{"compound": "MoTe₄Br", "space_group": "#2", "method": "r2SCAN + spin-orbit coupling", "remark": "The undoped crystal's own electrons and holes change the coefficient by 10 μV/K or more up to 10¹⁹ per cm³ at 900 K, and the second set's often at heavier doping and lower temperature too. Those values, of which some even have their sign reversed, hang on the gap, and on giving electrons and holes the same relaxation time. r2SCAN usually makes a gap too narrow. HSE06 gives these bands a gap of 1.29 eV", "intrinsic Seebeck coefficient at 600 K [μV/K]": -402, "intrinsic Seebeck coefficient at 900 K [μV/K]": -294}
{"compound": "In₂CaAs₂", "space_group": "#166", "method": "r2SCAN + spin-orbit coupling", "remark": "The undoped crystal's own electrons and holes change the coefficient by 10 μV/K or more up to 10¹⁸ per cm³ at 600 K and up to 10¹⁹ at 900 K, and the second set's often at heavier doping and lower temperature too. Those values hang on the gap, and on giving electrons and holes the same relaxation time. r2SCAN usually makes a gap too narrow. HSE06 gives these bands a gap of 0.45 eV", "intrinsic Seebeck coefficient at 300 K [μV/K]": -139, "intrinsic Seebeck coefficient at 600 K [μV/K]": -47, "intrinsic Seebeck coefficient at 900 K [μV/K]": -21}
{"compound": "BeHgTe₂", "space_group": "#122", "method": "r2SCAN + spin-orbit coupling", "intrinsic a-axis thermopower at 600 K [μV/K]": -371, "intrinsic a-axis thermopower at 900 K [μV/K]": -280, "Seebeck coefficient Sc of the undoped material at 600 K [μV/K]": 683, "Seebeck coefficient Sc of the undoped material at 900 K [μV/K]": 476}
{"compound": "Ga₄ZnAs₄S", "space_group": "#160", "method": "r2SCAN + spin-orbit coupling", "remark": "The undoped crystal's own electrons and holes change the coefficient by 10 μV/K or more up to 10¹⁸ per cm³ at 900 K, and the second set's often at heavier doping and lower temperature too. Those values hang on the gap, and on giving electrons and holes the same relaxation time. r2SCAN usually makes a gap too narrow. HSE06 gives these bands a gap of 1.32 eV", "intrinsic Seebeck coefficient at 600 K [μV/K]": -575, "intrinsic Seebeck coefficient at 900 K [μV/K]": -417}